The reaction Sb2(g) → Sb2* (adsorption of a growth species) on clean GaAs(001)-β2(2×4) (2.55 nm² cell) was studied in RPBE//r2SCAN+rVV10 (remark: not checked against measurements), where its energy change on adsorption ΔE equals -0.82 eV. Within ωB97M-V//r2SCAN+rVV10, the reaction Sb2(g) → Sb2* (adsorption of a growth species) on clean GaSb(110) surface (1.58 nm² cell) (remark: not checked against measurements; its electronic state is in doubt) is found to have an energy change on adsorption ΔE of -1.76 eV. Within rev-vdW-DF2//r2SCAN+rVV10, the reaction As2(g) → As2* (adsorption of a growth species) on clean GaP(110) surface (1.25 nm² cell) (remark: not checked against measurements) is found to have an adsorption energy, negative values indicate binding of -1.25 eV. Within r2SCAN+rVV10, one Ne atom on free-standing monolayer 1H-MoS2 with two neighbouring S vacancies in the upper face (remark: r2SCAN+rVV10 missed its lab check on the few such cases measured) is found to have an adsorption energy in the physisorption well on the upper side, negative if bound of -0.083 eV. atomic P on the Mo/Si-terminated tetragonal MoSi2(110) surface (1.9 P atoms/nm², most stable site) was studied in r2SCAN+rVV10 on rescaled rev-vdW-DF2 geometries (remark: the same calculation in rev-vdW-DF2 missed its lab check on pure metals), where its ΔE_P = E(P*) + (3/2) E(H₂, gas) − E(*) − E(PH₃, gas) equals -1.71 eV. O adsorbed on Al/Rh-terminated RhAl(110) (1.3 O atoms/nm², most stable site) was studied in RPBE on rescaled rev-vdW-DF2 geometries (remark: the same calculation in rev-vdW-DF2 missed its lab check on pure metals), where its ΔE_ads for H₂O(g) + * → O* + H₂(g) (negative if exothermic) equals -0.28 eV. one H₂ molecule on suspended monolayer hexagonal BN with a 13-atom hole of the three rings around one B whose 9 rim atoms are each passivated by one H was studied in r2SCAN+rVV10 (remark: r2SCAN+rVV10 missed its lab check on the few such cases measured), where its E(physisorbed system) − E(clean surface) − E(free adsorbate) equals -0.074 eV. a single O₂ molecule on a suspended graphene membrane with one hydrogen-passivated pore (six atoms of one ring removed, 6 edge sites, one H per site) was studied in rev-vdW-DF2 on r2SCAN+rVV10 geometries (remark: r2SCAN+rVV10 missed its lab check on the few such cases measured; the gas may also react with the sheet), where its E(physisorbed system) − E(clean surface) − E(free adsorbate) equals -0.139 eV. The reaction InCH3(g) → InCH3* (adsorption of a growth species) on bare InP(111)A(2×2) slab (1.80 nm² cell) was studied in rev-vdW-DF2//r2SCAN+rVV10 (remark: not checked against measurements), where its energy change on adsorption ΔE equals -1.56 eV. Within RPBE on rescaled rev-vdW-DF2 geometries, F adsorbed on Nb(110) (1.6 F atoms/nm², most stable site) (remark: the same calculation in rev-vdW-DF2 missed its lab check on pure metals) is found to have an adsorption energy of F from gaseous HF with release of ½ H₂(g), negative for exothermic adsorption of -1.71 eV. P adsorbed on Al/Ru-terminated RuAl(110) (1.3 P atoms/nm², most stable site) was studied in RPBE on rescaled rev-vdW-DF2 geometries (remark: the same calculation in rev-vdW-DF2 missed its lab check on pure metals), where its ΔE_P = E(P*) + (3/2) E(H₂, gas) − E(*) − E(PH₃, gas) equals -1.71 eV. Within BEEF-vdW on rescaled rev-vdW-DF2 geometries, O adsorbed on Si/Ti-terminated TiSi(210) (axes b < c < a, 1.0 O atoms/nm², most stable site) (remark: the same calculation in rev-vdW-DF2 missed its lab check on pure metals) is found to have a ΔE_ads for H₂O(g) + * → O* + H₂(g) (negative if exothermic) of -1.50 eV. atomic P on the Si-terminated Mo3Si(110) surface (1.5 P atoms/nm², most stable site) was studied in BEEF-vdW on rescaled rev-vdW-DF2 geometries (remark: the same calculation in rev-vdW-DF2 missed its lab check on pure metals), where its ΔE_P = E(P*) + (3/2) E(H₂, gas) − E(*) − E(PH₃, gas) equals -1.22 eV. one Ar atom on free-standing monolayer 1H-MoS2 with a hole of one ring (three Mo and three S columns) was studied in rev-vdW-DF2 on r2SCAN+rVV10 geometries (remark: r2SCAN+rVV10 missed its lab check on the few such cases measured; the empty sheet may be in a higher spin state), where its E(physisorbed system) − E(clean surface) − E(free adsorbate) equals -0.212 eV. Within rev-vdW-DF2 on r2SCAN+rVV10 geometries, one CO molecule on free-standing monolayer 1H-MoS2 with a vacancy of one Mo and all its six S neighbours (remark: r2SCAN+rVV10 missed its lab check on the few such cases measured; the molecule can also react with the sheet) is found to have an E(physisorbed system) − E(clean surface) − E(free adsorbate) of -0.146 eV. Within HSE06-D3(BJ)//r2SCAN+rVV10, the reaction Sb2(g) → Sb2* (adsorption of a growth species) on clean AlAs(001) c(4×4)β (1.28 nm² cell) (remark: not checked against measurements; a bond of the slab itself opens; includes a rearrangement of the surface) is found to have an adsorption energy, negative values indicate binding of -2.56 eV.